DFT results

BEEF-vdW gives Bi substituting for Sn (site 2 of 3) in La2IrSn8 in Cmmm (1 in 24) a density of states within about 0.4 eV of the Fermi level of 0.480 states/eV per atom. DFT (r2SCAN) predicts that TiAs in P213 has a formation energy of -0.92 eV per atom. Experimentally, TiAs (P63/mmc) has a formation enthalpy of -35.8 kcal/mol (298 K). DFT (r2SCAN) predicts that Sr4AuZn3 in Pmm2, #25 has a density of states within about 0.4 eV of the Fermi level of 0.756 states/eV per atom. DFT (r2SCAN) gives the (110) surface plane of Sc5Pd4Al in P4/mmm, #123 (t_film = 7.0 Å) a density of states within about 0.2 eV of the Fermi level of 0.678 states/eV per atom.